* rhombohedral YOF, Re on the Y site (ReY): HSE06 nearest-neighbor Re-O distance (charge state +4) 1.74 angstrom, distance of the Re atom from the lattice site, charge +4 0.28 angstrom, nearest-neighbor Re-O distance (charge state +3) 1.74 angstrom, distance of the Re atom from the lattice site, charge +3 0.27 angstrom, nearest-neighbor Re-O distance (charge state +2) 1.85 angstrom, distance of the Re atom from the lattice site, charge +2 0.25 angstrom
* HfZrO4 (P21), Re on Hf's site, an ordered alloy: r2SCAN nearest-neighbor Re-O distance (charge state 0) 2.01 angstrom, distance of the Re atom from the lattice site, charge 0 0.27 angstrom, nearest-neighbor Re-O distance (charge state -1) 2.03 angstrom, distance of the Re atom from the lattice site, charge -1 0.44 angstrom, nearest-neighbor Re-O distance (charge state -3) 2.06 angstrom, distance of the Re atom from the lattice site, charge -3 0.72 angstrom